Computed values

With PW91, we obtain for CHg₂Na₂Te (P6̄m2) (remark: doubtful: it relaxed to a cell whose proportions differ from the given one's by over 8%) an atomic volume of 27.2 A^3/atom.
Calculations on ordered Sn₀.₆₂₅Ge₀.₃₇₅O (Imm2) ((001)-plane biaxial strain: +2.25%) with r²SCAN+rVV10 yield an atomic volume of 16.4 A^3/atom.
With r²SCAN, we obtain for AlO₃Sc (C2/c) (4 GPa) a hole effective mass (harmonic mean over directions) of 0.939 m₀.
With PET-MAD-S 1.6 (machine-learned potential), we obtain for Hg₃Mg₃Se₂Te₄ (P3m1) an elastic tensor component C44 of 12.12 GPa, a polycrystalline Poisson's ratio ν (Hill average) of 0.351, a longitudinal acoustic velocity (polycrystalline average) of 3.204 km/s, a vt (polycrystal) of 1.535 km/s and a Debye temperature derived from elastic moduli of 161.5 K.
Calculations on BrF₅K₂Os (I4mm) with PBEsol yield a net magnetic moment μ of 0.22 μ_B/atom.
Calculations on Ge₂Si₂WZr (C2) with PET-OMat-S (machine-learned potential) yield a ΔEf of -0.27 eV/atom.
Calculations on ordered Ge₀.₂Si₀.₈ (C2/m) with r²SCAN+SOC yield a vt (polycrystal) of 4.726 km/s and a Debye temperature derived from elastic moduli of 567.0 K.
Calculations on tetragonal SrSnO3 (I4/mcm) with HSE06 yield a calculated band gap Eg of 3.08 eV. In the lab, SrSnO3 (Pnma) shows an optical gap of 3.88 eV (298 K, direct allowed transition, undoped, UV-visible absorption).
Calculations on SnGe5Si10 (P1) with PBEsol yield a ΔEf of 0.04 eV/atom.
With r²SCAN, we obtain for ordered Sn₀.₅Ge₀.₅ (P6₃mc) an elastic tensor component C44 of 29.32 GPa, a polycrystalline Poisson's ratio ν (Hill average) of 0.230, an empirically estimated Vickers hardness of 5.463 GPa, a longitudinal acoustic velocity (polycrystalline average) of 4.319 km/s, a vt (polycrystal) of 2.558 km/s and a Debye temperature derived from elastic moduli of 275.4 K.
With PBE, we obtain for Co₂IrNi (P4/mmm) (16 GPa) an a of 2.556 Å, a ρ of 13.66 g/cm3, a mean distance to the closest neighbouring atom of 2.463 Å, a smallest first-neighbour distance of iridium of 2.553 Å, a maximum distance from Ir to its first-shell neighbors of 2.556 Å and a volume change of -6.192 %.
Calculations on AlAs₂GaIn₂Sb₂ (Fmm2) with PBEsol yield an atomic volume of 28.4 A^3/atom.